ordered AgZnIn₀.₂₅Ga₀.₇₅ [P3m1, No. 156]; r²SCAN (remark: doubtful: the cell and its end members may not have kept one structure); mixing energy relative to AgZnGa and AgZnIn in the P3m1 structure: 5.194 meV atom⁻¹